r²SCAN+SOC gives the (1 0 0) facet of Cs₂GeI₄ (space group I4/mmm) (14.5 Å thick film) (remark: doubtful: it includes the strain energy of another functional's geometry) a specific surface energy of 0.1 J/m².